First-principles data

Q: What does DFT-r2SCAN give for In$_{3}$Ga$_{5}$As$_{8}$ (space group R3m) (R3m ordering, 12% unlike pairs)?
A: The E$_{form}$ is -0.40 eV atom⁻¹.

Q: What does DFT-PBEsol give for Sr$_{3}$CaO$_{4}$ (space group Pm$\bar{3}$m)?
A: The E$_{form}$ is -2.86 eV atom⁻¹.

Task: estimate the rev-vdW-DF2 result for SnLaCuAsP (space group Cm) (remark: doubtful: it includes the strain energy of another functional's geometry).
Answer: E$_{form}$ -0.48 eV atom⁻¹

Q: What does DFT-r2SCAN give for Ba$_{2}$SrPbTe$_{4}$ (space group P2/m)?
A: The E$_{form}$ is -1.68 eV atom⁻¹.

Task: estimate the optB88-vdW result for C$_{7}$H$_{5}$As (space group Pc) (remark: doubtful: it includes the strain energy of another functional's geometry).
Answer: E$_{form}$ 0.26 eV atom⁻¹

Task: estimate the MACE-MPA-0 (machine-learned potential) result for LiGaSnSe$_{4}$ (space group I$\bar{4}$).
Answer: E$_{form}$ -0.67 eV atom⁻¹

Task: estimate the PET-OMat-S (machine-learned potential) result for Ta$_{4}$Te$_{5}$S$_{3}$ (space group Cm) (remark: doubtful: it includes the strain energy of another functional's geometry).
Answer: E$_{form}$ -0.60 eV atom⁻¹

Q: What does HSE06+D3(BJ) give for CaClI (space group C2/m) (remark: doubtful: it includes the strain energy of another functional's geometry)?
A: The E$_{form}$ is -2.39 eV atom⁻¹.